Calculated properties

compound & symmetry & theory & remark & result \\
\hline
Fe2MnGe & No. 123 & TM & - & density of electronic states g(E) within roughly 0.4 eV on either side of the Fermi level 0.649 states/eV per atom; near-E_F spin polarization 1.26 %; maximum local spin moment 2.362 μ_B \\
SbRh3 & No. 221 & GGA-PBEsol & doubtful: the average over energy may be far from the value at the Fermi level itself, and can even change the other way & density of electronic states g(E) within roughly 0.4 eV on either side of the Fermi level 0.763 states/eV per atom \\